Simulation summary

Compound  Symmetry  Case  Theory  Remark  Result
β-Si3N4 (10-10) surface without adsorbates  -  C atom (bonded to 2 C and N) of intact adsorbed aniline, coverage 0.76 per nm²  r²SCAN on r²SCAN+rVV10 geometries  at best metastable, as a reacted form is lower; a bond of the surface opens; less sure, as electrons probably drifted into a level that the hole pulls down  Bader charge of C (with the core hole, counting its charge) -0.87 e; adsorbate's gain of Bader electrons with the core hole (which overstates the charge transfer) 0.27
C dangling bond with three Si neighbors and an added O atom near the polar 4H-SiC/SiO2 interface  -  0.9 Å into the 4H-SiC from interface 2, the C face, (000-1), of 4H-SiC against SiO2  DFT-HSE06  one site in one model; the site was built around H, so may be tight; a lower structure may be missing; not checked against measurements  passivation reaction energy (negative if exothermic) exchanging atoms with O2 molecules (Fermi level at mid-gap of 4H-SiC) -1.05 eV; passivation reaction energy (negative if exothermic) from H2O, releasing H2 (Fermi level at mid-gap of 4H-SiC) 1.57 eV
Bi3SbTe6  R-3m  ruthenium interstitial (Ru_i), an ordered alloy  r²SCAN+rVV10 with HSE06 band edges  a lower state may be missing; a charge may not be stable; a further charge may be stable; this method missed its lab check  lowest stable charge -2 e
amorphous HfO2 with 6.7 OH per nm², then modified (added HCl: 6.7 per nm²)  -  recoil ejection of H3O from the surface, kick along the outward normal to the group H3O as a whole, which has no covalent bonds to the surface and whose O lies 0.41 Å below the highest atom, 1.19 nm² cell at 0 K, one trajectory after a recoil of 3.361 eV  r²SCAN molecular dynamics  may be off, as the trajectory didn't conserve energy well; a learned potential made the glass  gain in potential energy (at 102.64 fs) 1.96 eV; gain in potential energy (at 126.38 fs) 1.63 eV